- Rh7 Ru5 in P2/m, Pd at the Rh position (next to 5 Rh and 7 Ru), 1 in every 14 substituted: DFT-PBEsol density of states within about 0.4 eV of the Fermi level 1.054 states/eV per atom
- Pd1 Pt2 Zn4 in I4/mmm: DFT-PBEsol density of states within about 0.4 eV of the Fermi level 0.284 states/eV per atom
- N3 Ti2 W2 in I4/mmm, P at the N position (next to 4 Ti and 2 W), 1 in every 15 substituted: DFT-PBEsol density of states within about 0.4 eV of the Fermi level 0.381 states/eV per atom
- Sn3 Ti5 in P6$_3$/mcm, As at the Sn position, 16.7% As doping: DFT-r2SCAN density of states within about 0.4 eV of the Fermi level 0.814 states/eV per atom
- Al1 Ga1 Rh2 Ta2 in Amm2: BEEF-vdW density of states within about 0.4 eV of the Fermi level 0.534 states/eV per atom
- As1 C1 N1 Ti3 in P-3m1: HISS density of states within about 0.4 eV of the Fermi level 0.256 states/eV per atom
- C3 Nb1 Ta1 V1 in P3m1, Hf at the vanadium position (site 1 of 2), 25% Hf doping: DFT-PBEsol density of states within about 0.4 eV of the Fermi level 0.378 states/eV per atom
- MgAgZn2 in I-4m2, neutral Ag-on-Mg antisite, 32-atom cell: HSE12 density of states within about 0.4 eV of the Fermi level 0.185 states/eV per atom
- Pt1 Y2 Zn3 in Pmm2, neutral vacant Zn site (next to 3 Zn), 24-atom supercell: r2SCAN+D3(BJ)-ATM density of states within about 0.4 eV of the Fermi level 0.626 states/eV per atom
- Y3Fe2Co6Ni in C2/m, neutral Fe vacancy, 36-atom cell: DFT-PBEsol (remark: doubtful: it relaxed to a cell whose proportions differ from the given one's by over 8%) density of states within about 0.4 eV of the Fermi level 1.220 states/eV per atom, spin polarisation near the Fermi level -44.54 %, net spin moment of the cell 29.73 μB, largest spin moment on one atom 2.412 μB
- RhCo2Al3 in P4/mmm: DFT-HSE06 density of states within about 0.4 eV of the Fermi level 0.255 states/eV per atom, spin polarisation near the Fermi level 16.94 %, largest spin moment on one atom 0.892 μB
- Pd2 Pt4 V1 in C2/m, neutral Pd-on-Pt antisite (next to 4 Pd, 6 Pt and 2 V), 28-atom supercell: DFT-PBEsol density of states within about 0.4 eV of the Fermi level 1.012 states/eV per atom
- Sb1 Sn1 Te3 in P2$_1$/m, Si at the Sb position, 1 in every 8 substituted: DFT-HSE06 density of states within about 0.4 eV of the Fermi level 0.354 states/eV per atom
- CaNiO3 in R-3c, Y substituting for Ca, 1 in 8: DFT-PBEsol density of states within about 0.4 eV of the Fermi level 0.627 states/eV per atom
- Cr15Co in Pm-3m: mBEEF (remark: doubtful) density of states within about 0.4 eV of the Fermi level 0.367 states/eV per atom, spin polarisation near the Fermi level 54.74 %, largest spin moment on one atom 2.832 μB
- beta′-Mg$_9$Si$_5$, In at the Mg position (4-fold site), 1 in every 18 substituted: DFT-HSE06 density of states within about 0.4 eV of the Fermi level 0.194 states/eV per atom
- RuAsO4 in I41md, neutral As vacancy, 24-atom cell: WC density of states within about 0.4 eV of the Fermi level 0.410 states/eV per atom
- Ca1 Cu2 O3 in Pmmn, Sc at the Cu position, 12.5% Sc doping: DFT-r2SCAN density of states within about 0.4 eV of the Fermi level 0.289 states/eV per atom
- Cu2 Sn1 Te3 in Cm: DFT (LDA) density of states within about 0.4 eV of the Fermi level 0.224 states/eV per atom
- Bi1 Co2 In2 Sn1 in Cm: r2SCAN-L density of states within about 0.4 eV of the Fermi level 0.778 states/eV per atom
- Ge5 La1 in Immm: DFT (LDA) density of states within about 0.4 eV of the Fermi level 0.406 states/eV per atom
- Au1 Pd6 Sn12 in R-3, neutral vacant Sn site (4-fold site), 38-atom supercell: DFT-PBEsol density of states within about 0.4 eV of the Fermi level 0.450 states/eV per atom
- La4 O1 Sn2 in P2$_1$/m, neutral vacant La site (14-fold site), 28-atom supercell: DFT-PBEsol density of states within about 0.4 eV of the Fermi level 0.780 states/eV per atom
- In1 Ni3 Se2 Sn1 in R-3m, P at the Se position, 1 in every 8 substituted: DFT-PBEsol density of states within about 0.4 eV of the Fermi level 0.503 states/eV per atom
- Nb2 Rh9 Sc1 in P4/mmm, Pt at the Rh position (site 4 of 4), 11.1% Pt doping: DFT-r2SCAN density of states within about 0.4 eV of the Fermi level 0.683 states/eV per atom
- In1 Pd3 in Pm-3m, Au at the In position, 1 in every 8 substituted: LAK density of states within about 0.4 eV of the Fermi level 0.720 states/eV per atom
- Fe8Co2Pd4CuNi in I4/mmm: DFT-PBEsol density of states within about 0.4 eV of the Fermi level 0.928 states/eV per atom, spin polarisation near the Fermi level -47.46 %, largest spin moment on one atom 2.704 μB, energy of mixing from Fe4CoPd2Ni and Fe4CoPd2Cu in the P4/mmm structure -0.874 meV/atom
- Al2 Hf2 Ni3 Pd1 in P-4m2: DFT-PBEsol density of states within about 0.4 eV of the Fermi level 0.635 states/eV per atom
- A15 Nb$_3$Pt, Mo at the Pt position, 1 in every 8 substituted: DFT-r2SCAN density of states within about 0.4 eV of the Fermi level 0.935 states/eV per atom
- SrIrCoO6 in P312: optPBE-vdW density of states within about 0.4 eV of the Fermi level 0.693 states/eV per atom
- Ru2 Sn3 Ti3 in P-62m, neutral Ru-on-Ti antisite, 24-atom supercell: DFT-r2SCAN density of states within about 0.4 eV of the Fermi level 0.581 states/eV per atom
- Ca2 Cu1 Ge3 Zn4 in P-4m2, neutral Cu self-interstitial, 30-atom supercell: DFT-r2SCAN density of states within about 0.4 eV of the Fermi level 0.228 states/eV per atom